Simulation summary

| Crystal | Space group | Theory | Result |
|---|---|---|---|
| Li3Zn2Bi2 | C2/m, no. 12 | PET-MAD-S 1.6 (machine-learned potential) | lowest optical phonon at the zone centre (negative if imaginary) 25.85 cm⁻¹ |
| BaPdS2 | Imma, no. 74 | SevenNet-0 (machine-learned potential) | lowest optical phonon at the zone centre (negative if imaginary) 56.31 cm⁻¹ |
| Li2MnV3O8 | R3m, no. 160 | SevenNet-0 (machine-learned potential) | lowest optical phonon at the zone centre (negative if imaginary) -175.4 cm⁻¹ |
| Mg4TiSnO8 | F-43m | GGA-PBEsol | lowest optical phonon at the zone centre (negative if imaginary) 161.3 cm⁻¹; mean electronic relative permittivity 3.756; long-wavelength refractive index (mean over directions) 1.938; birefringence (extraordinary less ordinary index) 0.000 |